First-principles data

Within DFT-HSE06, HfHgAg<sub>2</sub>STe<sub>3</sub> (Cm, #8) is found to have a computed E<sub>g</sub>^dir of 1.370 eV. ZnGeO<sub>3</sub> (zinc metagermanate) (R-3, #148) (on the lattice of ZnHfO3) was studied in GW (G0W0 from r2SCAN), where its computed E<sub>g</sub>^dir equals 2.630 eV. InK<sub>3</sub>Br<sub>4</sub> (I4/mmm, #139) (+3.6% biaxial strain in the (001) plane) was studied in evGW@r2SCAN, where its computed E<sub>g</sub>^dir equals 5.128 eV. Ga3Al4Sb7 (I-4m2) was studied in LC-ωPBE, where its computed E<sub>g</sub>^dir equals 5.475 eV. Within DFT-HSE06, Mg<sub>2</sub>Zn<sub>3</sub>STe<sub>4</sub> (R3m, #160) (on the lattice of Cd3Mg2STe4) is found to have a computed E<sub>g</sub>^dir of 1.190 eV. GeZr<sub>2</sub>S<sub>3</sub>Se<sub>3</sub> (P3m1, #156) (-0.75% biaxial strain in the (10-10) plane) was studied in DFT-r2SCAN (remark: doubtful: the gap is so narrow that the bands may be crossed or inverted), where its computed E<sub>g</sub>^dir equals 1.024 eV. Within evGW0@r2SCAN, Be<sub>3</sub>HgS<sub>2</sub>Se<sub>2</sub> (Pmm2, #25) (+0.8% biaxial strain in the (001) plane) is found to have a computed E<sub>g</sub>^dir of 2.851 eV. Al<sub>3</sub>NP<sub>2</sub> (Imm2, #44) (at 10 GPa) was studied in B1WC, where its computed E<sub>g</sub>^dir equals 0.874 eV. Within GW (G0W0 from HSE06), LiInTe<sub>2</sub> (lithium indium telluride) (P-3m1, #164) (+1.5% uniaxial strain along [11-20], other dimensions held) is found to have a computed E<sub>g</sub>^dir of 1.703 eV. Experimentally, unstrained LiInTe2 (chalcopyrite, I-42d) has a band gap of 1.46 eV. Within DFT-PBEsol, CaAg2SeTe (P3m1) (on the lattice of SrAg2SeTe) is found to have a computed E<sub>g</sub>^dir of 0.261 eV. thortveitite-type Sc2Ge2O7 (C2/m) was studied in M11, where its computed E<sub>g</sub>^dir equals 11.99 eV. Within M11-L, Sr<sub>3</sub>GeO<sub>5</sub> (P-43m, #215) (at 10 GPa) is found to have a computed E<sub>g</sub>^dir of 3.019 eV. InAl3Sb4 (Pmm2) (-1.6% uniaxial strain along [100]) was studied in PBE0, where its computed E<sub>g</sub>^dir equals 2.257 eV. ordered Mg<sub>0.8</sub>Zn<sub>0.2</sub>Se (R3m, #160) (+3% uniaxial strain along [1-100]) was studied in mBJ, where its computed E<sub>g</sub>^dir equals 3.111 eV. TiSi<sub>2</sub>C<sub>3</sub> (P3m1, #156) (-3% uniaxial strain along [0001], other dimensions held) was studied in DFT (LDA), where its computed E<sub>g</sub>^dir equals 1.294 eV. tetragonal scheelite BVO (I4<sub>1</sub>/a, #88) (+3% biaxial strain in the (110) plane, other dimensions held) was studied in DFT-r2SCAN, where its computed E<sub>g</sub>^dir equals 2.576 eV.